single adatom of Mo on Co(0001) with one quarter of its top-layer sites taken by Cu by RPBE (remark: functionals disagree on its spin; the added element's arrangement is assumed) → adatom–Co bond length (shortest) at the most stable site 2.23 Å, height above the topmost atom of the clean surface at the most stable adsorption site 1.45 Å, net Bader charge at the lowest-energy adsorption site 0.37 e, adatom local spin magnetic moment, magnitude, by Hirshfeld analysis at the energetically most favorable site 0.97 μ_B